Simulation summary

Q: What does DFT-PBEsol give for the (100) surface of indium monobismuthide (InBi) in P4/nmm, #129 (4.9-Å-thick slab) (remark: doubtful)?
A: The work function is 4.08 eV.